Simulation summary

We ran r²SCAN+rVV10 on the band of the bend of OH bonded to In (mixed with the torsion of OH bonded to Si; the lower in wavenumber of 2 such; one mode per cell) at the reacting site after the step In-O-H* + HfCl4 → In-O-HfCl3* + HCl (earlier: InMe3 binds at O-H and loses Me as CH4, then H2O replaces the grafted group's Me with OH, releasing CH4 (twice)) on hydroxylated α-cristobalite SiO2(101) (single silanols, 4.9 OH/nm²) (1.6 nm² supercell) (remark: not checked against measurements; the product may have lower forms) and found that its IR intensity per cell with the field normal to the surface is 2.0 km/mol.